Computed values

reaction of H3O⁺(aq) with the Nb2O5 model cluster NbO(OH)2-ONbO(OH)2 that hydrolyzes the Nb–O bond, explicit solvation by 3 extra waters, 1 molar etchant, hydrolytic mechanism by PBE0-D3(BJ)/SMD//B3LYP-D4 (remark: this method missed its lab check; the change with temperature is unreliable; the metal has fewer neighbors than in many solids, so may react far more easily than its film; the metal may hold too few waters; ωB97M-V's barriers on metals are below measured ones; forms with a further bridge, which can be much lower, were left out) => log10 k (Eyring, per bond, k in s⁻¹, 80 °C, 1 M etchant) 7.6, log10 k (Eyring, per bond, k in s⁻¹, 160 °C, 1 M etchant) 6.6
a-SiO2 (4.1 F/nm²), etch step (*O)SiF3 + HF(g) + HF(g) → *OH + HF(g) + SiF4(g) (HF breaking the last Si-O back bond, with a second HF as the proton's relay; once the site has reacted with 2 HF), at the Si atom initially coordinated to three F at 1.56, 1.57 and 1.57 Å and one O at 1.60 Å, breaking the 1.60 Å bond, 1.45 nm² supercell by r²SCAN+rVV10 (remark: one patch of a glass that a learned potential made; one site of one small amorphous model; the surface is metastable, as it has a lower form) => Si-F distance at the transition state (a bond that the reaction forms) 1.83 Å, F-H distance at the transition state (a bond that the reaction forms) 1.15 Å, O-H distance at the transition state (a bond that the reaction forms) 1.24 Å, F···H distance in the TS, shorter of the two bonds that break 1.13 angstrom, transition-state F-H bond length, longer of the two bonds broken 1.15 angstrom, silicon–oxygen separation in the transition state for the bond that breaks 1.73 angstrom
amorphous In2O3, O atom (of a hydroxyl; neighbours In at 2.17 Å (which has 4 O), In at 2.19 Å (6 O); H at 0.975 Å; 0.97 Å from the defect) at interstitial H (charge -1; as a hydroxyl; nearest metals In at 2.5 Å, In at 2.6 Å, In at 2.7 Å, In at 2.9 Å and In at 3.0 Å) by LAK on r²SCAN geometries (remark: such values missed their lab check; a learned potential made the glass; it may ionize in a larger cell; metals trap two of the electrons, and in HSE06 such forms are almost never as stable as charge +1) => NQCC C_Q for ¹⁷O -6.08 MHz, quadrupole asymmetry parameter η 0.21
θ-Al2O3, gallium-vacancy pair (GaAl–VO), charge -1, spin 1/2, on the Al site with 4 O at a mean 1.77 Å and the O site with 3 Al at a mean 1.79 Å, about C1 symmetry, nucleus: Al with 3 O at 1.81 to 1.88 Å and 1 Ga at 2.42 Å, 2.99 Å from the atom with the most spin by DD-PBE0 on HSE06 geometries (remark: the isotropic part lacks core polarization) => a_iso(²⁷Al) -1.66 MHz, ²⁷Al anisotropic hyperfine constant b (A∥ = a + 2b) 17.5 MHz
amorphous 2:1:3 indium-gallium-zinc oxide, Ga atom (bonded to 4 O; 3.63 Å from the defect) at an O vacancy (charge 0; the missing O was bonded to 2 In and 1 Zn; nearest metals In at 1.7 Å, In at 2.2 Å, Zn at 2.4 Å, In at 3.0 Å and In at 3.1 Å) by r2SCAN meta-GGA (remark: not checked against measurements; a learned potential made the glass; with the core hole its sign may differ) => Ga 1s BE shift (initial state only) vs. mean Ga BE of the defect-free film 0.21 eV, ΔE_B(Ga 1s, initial state) with respect to the same site in the defect-free cell -0.08 eV
amorphous 4:1:1 indium-gallium-zinc oxide, O atom (bonded to 1 In and 2 Ga; 3.22 Å from the defect) at an O vacancy (charge +2; the missing O was bonded to 2 In and 1 Ga; nearest metals In at 2.3 Å, Ga at 2.6 Å, In at 2.8 Å, Zn at 3.0 Å and In at 3.8 Å) by LAK on r²SCAN geometries (remark: such values missed their lab check; a learned potential made the glass; the sign means little, as η is near 1) => NQCC C_Q for ¹⁷O 4.72 MHz
zinc-blende SiC, rhodium replacing silicon (RhSi), total magnetic moment 0 μB for q = +1 and 1 μB for q = 0 by HSE06 + one-dimensional multiphonon theory (remark: from an extrapolated curve; such values missed their lab check badly, and real capture can be far faster) => electron capture cross-section σ_n at 300 K via direct multiphonon emission, defect charge q = +1 before capture 7.2e-14 cm², electron capture cross-section σ_n at 150 K via direct multiphonon emission, defect charge q = +1 before capture 1.3e-13 cm², electron capture cross-section σ_n at 450 K via direct multiphonon emission, defect charge q = +1 before capture 5.4e-14 cm², C_n (300 K, direct multiphonon capture, defect charge q = +1 before capture) 1.5e-06 cm³/s, thermal activation energy of σ_n near 300 K, electron capture at q = +1 -0.02 eV
non-crystalline In-Ga oxide of metal composition In:Ga = 2:1, O atom (bonded to 2 In and 1 Ga at 1.84 to 2.13 Å), quenched, defect-free, sample ID 7 by LAK on r²SCAN geometries (remark: such values missed their lab check; a learned potential made the glass) => NQCC C_Q for ¹⁷O 4.01 MHz
bare (10-10) face of beta-Si3N4, C atom (in CH3; bonded to 3 H, and to Si of the surface; one of 2 alike) of reacted GaMe3 (split into CH3Ga (on N) and 2 × CH3 (on Si)), at a coverage of 0.76/nm² by r²SCAN+rVV10 (remark: other products may be lower) => interatomic distance between bonded C and H atoms 1.09 angstrom, carbon–silicon bond distance to the surface 1.84 angstrom, z − z(top heavy atom of the adsorbate-free surface) 2.4 angstrom
amorphous 2:3:1 indium-gallium-zinc oxide, Ga atom (neighbours O at 1.84, 1.85, 2.06 and 2.09 Å; H at 1.60 Å; nearest metal Zn at 2.98 Å; 1.6 Å from the defect) at an O vacancy holding one H (charge -1; as H on metal; the missing O was bonded to 3 In and 1 Ga; nearest metals Ga at 2.0 Å, In at 2.3 Å, In at 2.3 Å, In at 2.4 Å and Ga at 2.8 Å) by LAK on r²SCAN geometries (remark: such values missed their lab check; a learned potential made the glass; it may ionize in a larger cell; metals trap two of the electrons, and in HSE06 such forms are almost never as stable as charge +1; includes a lasting rearrangement of the glass; the sign means little, as η is near 1) => quadrupole interaction constant C_Q of the ⁷¹Ga nucleus -24.8 MHz, quadrupole asymmetry parameter η 0.90
baddeleyite (ZrO2), fluorine-titanium pair (FO–TiZr), charge -1, spin 1, on the O site with 3 Zr at a mean 2.09 Å, about C1 symmetry, nucleus: Ti with 6 O at 2.14 to 2.29 Å and 1 F at 2.20 Å, part of the defect and with the most spin by HSE06 hybrid DFT (remark: transition-metal guests' couplings missed their lab check; much of the isotropic part may be the PAW potential's error; the orbital term is left out, and may be large) => isotropic hyperfine parameter a for ⁴⁷Ti 40.6 MHz
amorphous InGaZnO4 containing an H_i defect, sample average, E_F set to the CBM, μ = ½E(H2) by HSE06 hybrid DFT (remark: a learned potential made the glass; the activation energy is too high, to judge by measurements) => E_form,min + E_mig (long-range), charge +1 0.28 eV
Si2H6 adsorbed on hydroxylated monoclinic HfO2(001), with 7.6 bridging OH per nm², coverage 0.95 per nm², intact by r²SCAN+rVV10 (remark: some Bader basins are ill defined) => net charge of the adsorbed species by Bader partitioning 0.02 e
reaction Ru(Me-amd)2(CO)2* + O* → Ru(CH3NC(CH3)NCH2)(Me-amd)(CO)2* + OH* on Ru(0001) precovered with 7.5 O per nm², 1.59 nm² cell, Me-amd: N,N'-dimethylacetamidinate by optB88-vdW//rev-vdW-DF2 (remark: the same calculation in rev-vdW-DF2 missed its lab check on clean surfaces' barriers) => activation barrier with respect to the separately adsorbed reactants 1.71 eV
the aqueous cleavage of the B-O bond of B(OH)2-OSi(OH)3 (a cluster model of borosilicate glass) by acid hydrolysis with H3O⁺, 2 further explicit waters, etchant at 1 mol/L, associative path by B3LYP-D4/C-PCM (remark: this method missed its lab check; probably too high, as the hydronium must stay beside the bond) => increase in Gibbs energy at 25 °C across the pair of points setting the barrier in ωB97M-V 61.6 kJ/mol
Al1 Ir1 in Pm-3m, #221, free-standing (110) nanofilm (thickness 5.08 nm), 24 atomic layers thick, [1-10] transport direction, T = 300 K by RPBE on rescaled r²SCAN geometries (remark: not checked against measurements) => ballistic conductance divided by width (G_b/W) 17.6 G₀/nm, G_ballistic/A 0.266 ×10¹⁵ S/m², ballistic conductance per area normalized to the bulk value 0.827, ratio of electrical conductivity to that of the bulk for a common constant relaxation time 0.649